First-principles data

| crystal | case | theory | remark | E$_{seg}$ relative to a substitutional site in bulk Cu (negative if bound) [eV] |
|---|---|---|---|---|
| Mo at the Σ9 symmetric tilt grain boundary with [1$\bar{1}$0] tilt axis and (221) habit plane in fcc Cu | solute replacing Cu at 3.4 Å from the GB plane, coverage of 1 atom per 0.77 nm² | r2SCAN | this method missed its lab check | -0.19 |